Q: What does PBEsol give for a single Cl adatom on Cu(111) (remark: the same calculation in r2SCAN+rVV10 missed its lab check on barriers)?
A: The hopping diffusion barrier E_hop along the lowest-barrier direction is 0.091 eV.

Task: estimate the PBEsol result for W/W(1 ML)/Ru(0001) with the overlayer pseudomorphic, single adatom (remark: not checked against measurements; the added element's arrangement is assumed).
Answer: hopping diffusion barrier E_hop along the lowest-barrier direction 0.281 eV